DFT results

Li4Y3Ge4 (No. 71)
functional: hybrid DFT (HSE06)
theoretical band gap: 0.00 eV

AsAlNSb (No. 156), with the lattice vectors of InAlNSb
functional: hybrid DFT (HSE06)
theoretical band gap: 0.00 eV

PbCsI2Br (No. 47)
functional: HSE06@PBE
theoretical band gap: 2.85 eV

thortveitite-type Sc2Si2O7, under an applied pressure of 3 GPa
functional: mBJ
theoretical band gap: 5.82 eV

ordered Cs0.25Rb0.25Li0.5Br (No. 44), +1.2% shear deformation between [100] and [010]
functional: hybrid DFT (HSE06)
theoretical band gap: 5.31 eV

SnSr3Ge5P6 (No. 8), with the lattice vectors of Ca3SnGe5P6
functional: hybrid DFT (HSE06)
remark: doubtful: so small a gap may close between the k-points
theoretical band gap: 0.02 eV

Ga3PdPt2LaCa2 (No. 38), under an applied pressure of 9 GPa
functional: WC
theoretical band gap: 0.00 eV

BaCaZr2O6 (P4/mmm), on the lattice of BaCaTi2O6
functional: evGW0@r2SCAN
theoretical band gap: 5.50 eV